Computed values

With r2SCAN+rVV10, we obtain for MoCl5 adsorbed on a full inhibitor layer of butyl(dimethylamino)dimethylsilane (bound by SiMe2(nBu)(NMe2) + H* → SiC6H15* + C2H7N; 2.1 per nm²), less one molecule per cell, on amorphous SiO2 with 4.1 OH per nm² (1.45 nm² cell) (remark: one patch of a glass that a learned potential made; the slab has a lower form) a shortest chlorine–hydrogen distance, from the molecule to the surface of 2.32 angstrom, a precursor Mo height relative to the top of the undisturbed layer (highest heavy atom) of -2.5 angstrom and a Q_Bader(adsorbate) of 0.01 e.
Calculations on dichlorobis(cyclopentadienyl)hafnium adsorbed on OH- and NH-terminated β-Si3N4(0001) (6.0 OH/nm², 6.0 NH/nm²) (cell footprint 1.50 nm²) with r2SCAN+rVV10 (remark: the slab has a lower form) yield a shortest chlorine–hydrogen distance, from the molecule to the surface of 2.28 angstrom and a Q_Bader(adsorbate) of 0.06 e.
Calculations on MoCl5 adsorbed on a full inhibitor layer of isopropanol (bound by iPrOH + OH* → C3H7O* + H2O; 3.6 per nm²), less one molecule per cell, on OH-terminated amorphous Al2O3 (7.2 OH nm⁻²) (cell footprint 1.11 nm²) with r2SCAN+rVV10 (remark: one patch of a glass that a learned potential made; the slab has a lower form) yield a shortest chlorine–hydrogen distance, from the molecule to the surface of 2.44 angstrom, a shortest molybdenum–oxygen distance, from the molecule to the surface of 2.29 angstrom, a shortest chlorine–aluminum distance, from the molecule to the surface of 2.52 angstrom, a precursor Mo height relative to the top of the undisturbed layer (highest heavy atom) of -0.3 angstrom and a Q_Bader(adsorbate) of -0.26 e.